rhombohedral Li₃CoGa₃O₈ (R3̄m, #166) | r2SCAN+U | electron mass (in the ab plane) 14 m_e | electron mass (along c) 25 m_e
Cs3PbGe2Br9 (P-3m1) | r2SCAN+rVV10 | electron mass (in the ab plane) 0.26 m_e | electron mass (along c) 0.24 m_e
triclinic RbSb₂S₄ (P1̄, #2) | r2SCAN+rVV10 | electron mass (at 17° from a) 0.23 m_e | electron mass (at 3° from [011]) 1.5 m_e | electron mass (at 27° from [1−11]) 2.2 m_e
orthorhombic RbKF₃ (Imma, #74) | r2SCAN | electron mass (along c) 2.1 m_e | electron mass (along a) 31 m_e